Calculated properties

Compound	Functional	Remark	ΔG of adsorption at 200 °C and a pressure of 10 Pa, harmonic adsorbate model [eV]	ΔG of adsorption at 300 °C and a pressure of 10 Pa, harmonic adsorbate model [eV]	ΔG of adsorption at 400 °C and a pressure of 10 Pa, harmonic adsorbate model [eV]
CH$_{3}$CH(CH$_{3}$)NCCH$_{2}$ on a NiSi(010) surface terminated by both Ni and Si atoms (indexed with b < a < c)	r2SCAN+rVV10//rev-vdW-DF2	the same calculation in rev-vdW-DF2 missed its lab check on binding energies	-1.81	-1.50	-1.20